{"compound": "GaLiK2F6", "space_group": "Fm-3m, no. 225", "system": "temperature: 300", "method": "Boltzmann equation in PET-MAD, on a structure that the potential relaxed and DFT didn't", "MLIP-BTE fraction of phonon thermal conductivity arising from intermode tunneling at 300 K [%]": 18.40, "4ph share of the total scattering rate of heat-carrying phonons at 300 K (phonon BTE with an ML potential) [%]": 18.1, "phonon mean free path at 50% cumulative lattice thermal conductivity at 300 K (BTE, machine-learning potential) [nm]": 7.7, "lattice thermal conductivity along the a axis at 300 K from the Boltzmann transport equation with a machine learning interatomic potential [W m⁻¹ K⁻¹]": 2.43, "BTE-calculated LTC along the b axis at 300 K using a machine-learning force field (MLFF) [W m⁻¹ K⁻¹]": 2.43, "κL along c at 300 K (MLIP-BTE) [W m⁻¹ K⁻¹]": 2.43}